formula  system  functional  remark  stiffness matrix element C11 [GPa]  stiffness matrix element C22 [GPa]  stiffness matrix element C33 [GPa]  stiffness matrix element C23 [GPa]  stiffness matrix element C13 [GPa]  stiffness matrix element C12 [GPa]
ZrO2 (polar orthorhombic, No. 29) doped with Sc on 3.12% of cation sites and H on 1.56% of anion sites  stress-free, one quasi-random Zr31ScO63H cell, single domain, axis 1 the long one and 3 along the polarization as counted from fluorite  DFT (PBEsol)  not checked against measurements  363  370  362  125  111  144